formula	case	method	remark	result
hydroxyl-terminated bixbyite Y₂O₃(111) with 3.1 bridging OH groups per square nanometer	S atom (in C2H5S; bonded to C, and to 3 Y of the surface) of the adsorbed product of the step OH* + EtSH → SEt* + H2O, areal coverage of 0.52 per square nanometer	HSE06 ΔSCF on r2SCAN+rVV10 geometries	not checked against measurements; the product may have lower forms	binding-energy shift ΔEb of the S 2p3/2 photoelectron peak from that of S bound to H and C in gas-phase EtSH -3.48 eV
(101) surface of α-cristobalite SiO₂ with a single-silanol density of 4.9 nm⁻²	S atom (in a molecule with no bond to the surface; bonded to H and C; accepting an H bond from O) of intact adsorbed PhSH, areal coverage of 0.61 per square nanometer	PBEsol ΔSCF on r2SCAN+rVV10 geometries	not checked against measurements	core-level S 2p3/2 binding-energy shift (relative to S bonded to H and C in gaseous PhSH) -0.21 eV
p(2×2) asymmetric-dimer reconstruction of clean Si(100)	S atom (in OS; bonded to O, and to Si of the surface) of reacted SOCl2 (split into OS (on Si) and 2 × Cl (on Si)), areal coverage of 0.85 per square nanometer	HSE06 ΔSCF on r2SCAN+rVV10 geometries	not checked against measurements; other products may be lower; less sure, as electrons probably drifted into a level that the hole pulls down	S 2p3/2 CLS (ref. S bonded to O and 2 Cl in SOCl₂ gas) -6.75 eV
bare (010) surface of NiSi (space group Pnma, b < a and b < c)	S atom (bonded to H and C, and to Ni of the surface) of intact adsorbed MeSH, areal coverage of 0.89 per square nanometer	r2SCAN ΔSCF on r2SCAN+rVV10 geometries	not checked against measurements; the thin slab distorts; the surface is metastable, as it has a lower form; at best metastable, as a reacted form is lower	core-level S 2p3/2 binding-energy shift (relative to S bonded to H and C in gaseous MeSH, after adding the adsorbate-free surface's work function) -0.85 eV; initial-state part of the S 2p3/2 shift (relative to S bonded to H and C in gaseous MeSH, after adding the adsorbate-free surface's work function) 1.97 eV; final-state (screening) part of the S 2p3/2 shift (relative to S bonded to H and C in gaseous MeSH, after adding the adsorbate-free surface's work function) -2.82 eV
Ru(0001)-(2×2) with 0.25 ML of O in hcp sites	S atom (bonded to H and C, and to Ru of the surface; donating an H bond to O) of intact adsorbed EtSH, areal coverage of 0.99 per square nanometer	RPBE ΔSCF on r2SCAN+rVV10 geometries	not checked against measurements	core-level S 2p3/2 binding-energy shift (relative to S bonded to H and C in gaseous EtSH, after adding the adsorbate-free surface's work function) -0.84 eV
clean (110) surface of RuAl	S atom (bonded to H and C, and to 2 Ru of the surface) of intact adsorbed BuSH, areal coverage of 1.00 per square nanometer	RPBE ΔSCF on r2SCAN+rVV10 geometries	not checked against measurements; at best metastable, as a reacted form is lower	core-level S 2p3/2 binding-energy shift (relative to S bonded to H and C in gaseous BuSH, after adding the adsorbate-free surface's work function) -0.34 eV
Mo(110), with half a layer of O in threefold hollows (2×1)	S atom (bonded to 2 C, and to Mo of the surface) of intact adsorbed thiophene, coverage 0.89 per nm²	PBEsol ΔSCF on r2SCAN+rVV10 geometries	not checked against measurements	core-level S 2p3/2 binding-energy shift (relative to S bonded to 2 C in gaseous thiophene, after adding the adsorbate-free surface's work function) -0.78 eV
(2×2)-O_fcc/Ir(111) at θ_O = 0.25	S atom (bonded to 2 H, and to Ir of the surface) of intact adsorbed H2S, areal coverage of 0.98 per square nanometer	r2SCAN ΔSCF on r2SCAN+rVV10 geometries	not checked against measurements	XPS chemical shift of S 2p3/2 vs. S bonded to 2 H in H₂S(g) (adsorbate-free surface work function added) -0.66 eV; initial-state (IS) shift of the S 2p3/2 core-electron binding energy from that of S attached to 2 H in gaseous H₂S, corrected by adding the adsorbate-free surface's work function 2.70 eV; screening contribution ΔE_scr to the S 2p3/2 XPS shift from S with 2 H nearest neighbours in H₂S vapour, after adding the surface's pre-adsorption work function -3.36 eV